Simulation summary

CNH* → NH* + C* on Ru(10-11); harmonic transition-state theory on RPBE//rev-vdW-DF2; log₁₀ of the forward rate constant kf (s⁻¹) at 200 °C: 3.6; log₁₀ of the forward rate constant kf (s⁻¹) at 300 °C: 5.2; log₁₀ of the forward rate constant kf (s⁻¹) at 400 °C: 6.4; log10 of the reverse reaction rate per site in s⁻¹ at unit coverages and 300 °C: -4.1
bond-breaking step MoOBr3* → MoBr3* + O* on oxygen-precovered molybdenum (110), 8.0 O nm⁻², 1.12 nm² surface supercell; harmonic transition-state theory on rev-vdW-DF2 (remark: this method missed its lab check on clean surfaces' barriers; the layer rearranges into a higher form than its reference, and a lower one may exist; the barrier may be far too high, as the top wasn't joined to the reactant; no saddle, as the path falls straight to the products; may be too fast, as any rise to the separated fragments isn't counted); log₁₀ of the forward rate constant kf (s⁻¹) at 200 °C: 6.3; log₁₀ of the forward rate constant kf (s⁻¹) at 300 °C: 7.3; log₁₀ of the forward rate constant kf (s⁻¹) at 400 °C: 8.0